wurtzite zinc oxide (P63mc), H interstitial, q = +1
functional: DFT (r2SCAN)
remark: rough, as an atom is too loosely held to be harmonic
minimum principal value of the onsite force-constant tensor Φ_ii of the hydrogen atom: 1.2 eV/Å²
intermediate principal value of the onsite force-constant tensor Φ_ii of the hydrogen atom: 1.2 eV/Å²
maximum principal value of the onsite force-constant tensor Φ_ii of the hydrogen atom: 48.6 eV/Å²

B3 aluminum phosphide, H substitutional on P, q = +2, H displaced from the lattice site after relaxation
functional: hybrid DFT (HSE06)
minimum principal value of the onsite force-constant tensor Φ_ii of the hydrogen atom: 1.8 eV/Å²
intermediate principal value of the onsite force-constant tensor Φ_ii of the hydrogen atom: 2.1 eV/Å²
maximum principal value of the onsite force-constant tensor Φ_ii of the hydrogen atom: 2.6 eV/Å²

alpha-Al2O3 (R-3c), interstitial H, charge +1
functional: DFT (r2SCAN)
minimum principal value of the onsite force-constant tensor Φ_ii of the hydrogen atom: 2.9 eV/Å²
intermediate principal value of the onsite force-constant tensor Φ_ii of the hydrogen atom: 6.0 eV/Å²
maximum principal value of the onsite force-constant tensor Φ_ii of the hydrogen atom: 33.6 eV/Å²

c-boron nitride, H substitutional on N, charge state +1, 1 unpaired electron
functional: DFT (r2SCAN)
minimum principal value of the onsite force-constant tensor Φ_ii of the hydrogen atom: 4.0 eV/Å²
intermediate principal value of the onsite force-constant tensor Φ_ii of the hydrogen atom: 4.2 eV/Å²
maximum principal value of the onsite force-constant tensor Φ_ii of the hydrogen atom: 16.6 eV/Å²

zinc-blende aluminum arsenide, H interstitial, q = +1
functional: DFT (PBEsol)
remark: rough, as an atom is too loosely held to be harmonic
minimum principal value of the onsite force-constant tensor Φ_ii of the hydrogen atom: 0.2 eV/Å²
intermediate principal value of the onsite force-constant tensor Φ_ii of the hydrogen atom: 0.3 eV/Å²
maximum principal value of the onsite force-constant tensor Φ_ii of the hydrogen atom: 15.0 eV/Å²

rutile tin dioxide, H substitutional on O, q = +1
functional: hybrid DFT (HSE06)
minimum principal value of the onsite force-constant tensor Φ_ii of the hydrogen atom: 2.2 eV/Å²
intermediate principal value of the onsite force-constant tensor Φ_ii of the hydrogen atom: 2.5 eV/Å²
maximum principal value of the onsite force-constant tensor Φ_ii of the hydrogen atom: 4.3 eV/Å²

indium gallium zinc oxide (R3m), H interstitial, ordered approximant, net defect charge +1 e
functional: DFT (r2SCAN)
remark: rough, as an atom is too loosely held to be harmonic
minimum principal value of the onsite force-constant tensor Φ_ii of the hydrogen atom: 1.8 eV/Å²
intermediate principal value of the onsite force-constant tensor Φ_ii of the hydrogen atom: 1.8 eV/Å²
maximum principal value of the onsite force-constant tensor Φ_ii of the hydrogen atom: 48.1 eV/Å²

wurtzite aluminum nitride, H interstitial, q = -1
functional: DFT (r2SCAN)
minimum principal value of the onsite force-constant tensor Φ_ii of the hydrogen atom: 6.8 eV/Å²
intermediate principal value of the onsite force-constant tensor Φ_ii of the hydrogen atom: 10.5 eV/Å²
maximum principal value of the onsite force-constant tensor Φ_ii of the hydrogen atom: 10.5 eV/Å²

α-gallium(III) oxide (R-3c), H interstitial, q = +1
functional: DFT (r2SCAN)
minimum principal value of the onsite force-constant tensor Φ_ii of the hydrogen atom: 2.8 eV/Å²
intermediate principal value of the onsite force-constant tensor Φ_ii of the hydrogen atom: 5.8 eV/Å²
maximum principal value of the onsite force-constant tensor Φ_ii of the hydrogen atom: 36.3 eV/Å²

zinc-blende silicon carbide, H interstitial, q = -1
functional: hybrid DFT (HSE06)
isotropic on-site force constant of H: 7.4 eV/Å²

bixbyite indium(III) oxide (Ia-3), H substitutional on O, q = +1
functional: DFT (PBEsol)
remark: rough, as an atom is too loosely held to be harmonic
minimum principal value of the onsite force-constant tensor Φ_ii of the hydrogen atom: 1.2 eV/Å²
intermediate principal value of the onsite force-constant tensor Φ_ii of the hydrogen atom: 1.9 eV/Å²
maximum principal value of the onsite force-constant tensor Φ_ii of the hydrogen atom: 3.9 eV/Å²

m-hafnia, H substitutional on O, O site with CN = 3, net defect charge +1 e
functional: DFT (PBEsol)
minimum principal value of the onsite force-constant tensor Φ_ii of the hydrogen atom: 1.8 eV/Å²
intermediate principal value of the onsite force-constant tensor Φ_ii of the hydrogen atom: 4.5 eV/Å²
maximum principal value of the onsite force-constant tensor Φ_ii of the hydrogen atom: 6.9 eV/Å²

wurtzite GaN (P63mc), interstitial H, charge +1
functional: DFT (r2SCAN)
remark: rough, as an atom is too loosely held to be harmonic
minimum principal value of the onsite force-constant tensor Φ_ii of the hydrogen atom: 1.2 eV/Å²
intermediate principal value of the onsite force-constant tensor Φ_ii of the hydrogen atom: 1.2 eV/Å²
maximum principal value of the onsite force-constant tensor Φ_ii of the hydrogen atom: 44.9 eV/Å²

wurtzite indium nitride (P63mc), H substitutional on N, q = +2
functional: hybrid DFT (HSE06)
remark: rough, as an atom is too loosely held to be harmonic
minimum principal value of the onsite force-constant tensor Φ_ii of the hydrogen atom: 1.3 eV/Å²
intermediate principal value of the onsite force-constant tensor Φ_ii of the hydrogen atom: 1.3 eV/Å²
maximum principal value of the onsite force-constant tensor Φ_ii of the hydrogen atom: 1.5 eV/Å²

zinc-blende gallium phosphide, H interstitial, q = +1
functional: DFT (r2SCAN)
remark: rough, as an atom is too loosely held to be harmonic
minimum principal value of the onsite force-constant tensor Φ_ii of the hydrogen atom: 0.5 eV/Å²
intermediate principal value of the onsite force-constant tensor Φ_ii of the hydrogen atom: 0.5 eV/Å²
maximum principal value of the onsite force-constant tensor Φ_ii of the hydrogen atom: 20.7 eV/Å²

zinc-blende gallium arsenide (F-43m), H substitutional on As, q = +2, H displaced from the lattice site after relaxation
functional: hybrid DFT (HSE06)
remark: rough, as an atom is too loosely held to be harmonic
minimum principal value of the onsite force-constant tensor Φ_ii of the hydrogen atom: 1.0 eV/Å²
intermediate principal value of the onsite force-constant tensor Φ_ii of the hydrogen atom: 1.0 eV/Å²
maximum principal value of the onsite force-constant tensor Φ_ii of the hydrogen atom: 10.1 eV/Å²